Calculated properties

Si [Fd-3m], 1/2[1-10](110) slip by r2SCAN (remark: not checked against measurements) → unstable stacking fault energy (relaxed only along the normal) 2122 mJ/m², fraction of the slip at the energy's maximum (relaxed only along the normal) 0.5, greatest restoring stress (relaxed only along the normal) 19.45 GPa
Ru [P63/mmc], 1/3[2-1-10](0001) slip by PBEsol on r²SCAN geometries (remark: not checked against measurements) → unstable stacking fault energy (also relaxed sideways) 1033 mJ/m²